First-principles data

crystal; system; theory; remark; isotropic ²⁷Al HFCC [MHz]; ²⁷Al dipolar hyperfine coupling b (A∥ = a_iso + 2b) [MHz]
w-AlN; V_N-Be_Al pair, charge +1, spin 1/2, about Cs symmetry, nucleus: Al with 4 N at 1.88 to 1.91 Å, 3.11 Å from the atom with the most spin; DD-PBE0 on HSE06 geometries; the isotropic part lacks core polarization; 6.74; 0.36
theta-Al2O3; H_i-Ga_Al pair, charge 0, spin 1/2, on the Al site with 4 O at a mean 1.77 Å, about C1 symmetry, nucleus: Al with 6 O at 1.82 to 2.02 Å, 4.32 Å from the atom with the most spin; r2SCAN on HSE06 geometries; "this charge is never the stable one; the isotropic part lacks core polarization"; 19.3; 1.48